First-principles data

Pb₆SSe₅ [C2/m, #12], biaxial ε∥ = -0.5%, (100) plane | DFT-PBEsol | strain energy Es: 0.328 meV atom⁻¹ | average in-plane normal stress (+ tensile, − compressive): -0.377 GPa